First-principles data

HSE06 (partly with r2SCAN force constants) + T-matrix and Boltzmann transport gives V_C in 4H-SiC (P6<sub>3</sub>mc) (4H polytype, quasicubic carbon site, +2 charge state, without phonon-electron scattering, orientational average) (remark: the same calculation in r2SCAN missed its lab check on dopants that give free carriers; the defect's scattering is probably a little low; from a small supercell, whose images affect the defect strongly; a lower structure may have been missed; this charge state may not be the stable one) a κ<sub>ph</sub> (T = 300 K, n<sub>def</sub> = 1 × 10¹⁷ cm⁻³) of 469 W/mK, a lattice component of the thermal conductivity at 300 K with 1 × 10¹⁸ defects per cm³ of 448 W/mK, a lattice heat conductivity for 1 × 10¹⁹ defects per cubic centimeter at 300 K of 354 W/mK and a k<sub>ph</sub> (300 K, defect conc. 1e20 cm⁻³) of 191 W/mK.